Calculated properties

H2Se adsorbed on Cl-terminated Si(100)-(2×1) with one Cl per dimer atom, coverage 0.85 per nm², intact; ωB97M-V//r2SCAN+rVV10 (remark: not checked against measurements); E_ads (negative for stable adsorption) -0.18 eV
CF3COOH on an a-SiO2 slab with a surface density of 4.1 F per nm², coverage 0.69 per nm², intact; ωB97M-V//r2SCAN+rVV10 (remark: not checked against measurements; one small patch, and a learned potential made the glass; the surface is metastable, as it has a lower form); E_ads (negative for stable adsorption) -0.62 eV
MoOCl4 adsorbed on the clean α-Al2O3(0001) surface, coverage 0.73 per nm², intact; r2SCAN+rVV10 (remark: not checked against measurements; partly dissociated, with a bond stretched by over 18%; a bond of the surface opens); E_ads (negative for stable adsorption) -2.82 eV
Cl2/β-Si3N4(0001) adsorption system with site densities of 6.0 per nm² for OH and 6.0 per nm² for NH, coverage 0.67 per nm², intact; r2SCAN+rVV10 (remark: not checked against measurements; the surface is metastable, as it has a lower form); E_ads (negative for stable adsorption) -0.38 eV
atomic Cl adsorbed on hydroxylated rutile SnO2(110), with 4.7 terminal OH and 4.7 bridging OH per nm², coverage 0.78 per nm²; RPBE-D3//r2SCAN+rVV10 (remark: not checked against measurements; depends on the slab's thickness); E_ads (negative for stable adsorption) -0.62 eV; adsorption energy E_ads, with ½ E(Cl2) as the adsorbate reference 0.68 eV
Ru(C2H5)Cp(CO)2 adsorbed on Ru(0001) precovered with 10.1 O per nm², 1.59 nm² cell; optB88-vdW//rev-vdW-DF2 (remark: the same calculation in rev-vdW-DF2 missed its lab check on clean surfaces); adsorption energy (negative values indicate binding) -1.17 eV; change in adsorption energy relative to the clean surface (positive = weaker binding) 1.47 eV
Mo(CO)6 adsorbed at the bare (001) face of monoclinic WO3, coverage 0.92 per nm², intact; r2SCAN+rVV10 (remark: not checked against measurements); E_ads (negative for stable adsorption) -0.90 eV
Ta(NMe2)5 adsorbed on bare anatase TiO2(101), coverage 0.52 per nm², intact; RPBE-D3//r2SCAN+rVV10 (remark: not checked against measurements); E_ads (negative for stable adsorption) -1.26 eV
GaCl3/H/Si0.5Ge0.5(100)-(2×1) with 1 ML H, i.e. one H per surface dimer atom, coverage 0.82 per nm², intact; RPBE-D3//r2SCAN+rVV10 (remark: not checked against measurements; one random arrangement of the alloy; counts from the monomer, though the vapour can be largely dimers; at best metastable, as a reacted form is lower in r2SCAN+rVV10); E_ads (negative for stable adsorption) -0.66 eV
H2O adsorbed at the bare (-111) face of monoclinic HfO2, coverage 0.76 per nm², intact; RPBE-D3//r2SCAN+rVV10 (remark: at best metastable, as a reacted form is lower in r2SCAN+rVV10); E_ads (negative for stable adsorption) -1.08 eV
OCHNCO/Cu(111) adsorption system; RPBE//rev-vdW-DF2 (remark: the same calculation in rev-vdW-DF2 missed its lab check); adsorption energy (negative values indicate binding) 0.24 eV; E_f (vs. H2O(g), CH4(g), NH3(g), H2(g)) 5.61 eV
CHF3 adsorbed on H-terminated Ge(100)-(2×1) with one H per dimer atom, coverage 0.78 per nm², intact; HSE06-D3//r2SCAN+rVV10 (remark: not checked against measurements); E_ads (negative for stable adsorption) -0.18 eV